| crystal | space group | theory | result |
|---|---|---|---|
| HgPd2Se3 | P-3m1 | r2SCAN | atomic volume 21.2 Å³/atom |
| Mn2MoSn | I4/mmm | r2SCAN | atomic volume 15.9 Å³/atom |
| Cu2B3PS4 | P1 | PBE | total magnetic moment per atom 0.00 Bohr magnetons per atom |
| Co1 O4 Pd1 Ra2 | I4/mmm, No. 139 | r2SCAN+U | maximum local magnetic moment 2.43 μB; magnetisation μ$_{0M}$ 0.00 T; lowest energy among non-FM spin configurations, referenced to FM -33 meV per magnetic atom |
| Au1 Gd1 O4 Sc2 | P4/mmm, No. 123 | PBE | calculated VBM–CBM gap 0.00 eV |
| BaBi2S4 | R-3m | r2SCAN+rVV10 | atomic volume 27.8 Å³/atom |
| Hf1 O2 S2 Zr1 | R$\bar{3}$m, No. 166 | HSE06 | calculated VBM–CBM gap 2.04 eV |
| CoF4 | Cmce | r2SCAN+U | total magnetic moment per atom 0.00 Bohr magnetons per atom |